DFT results

According to DFT-HSE06, a selenium substitutional on oxygen (Se_O) in wurtzite zinc oxide (in its lowest form at each charge) (remark: not checked against measurements) has an ε(+2/+1) − E_VBM at -2% biaxial (001) strain of 0.124 eV.

According to DFT-HSE06, an iron substitutional on tin (Fe_Sn) in rutile tin dioxide (in its lowest form at each charge) (remark: the supercell may bias an open shell's anisotropy; it may have changed its form; not checked against measurements) has an ε(0/-1) − E_VBM at -2% biaxial (001) strain of 1.147 eV.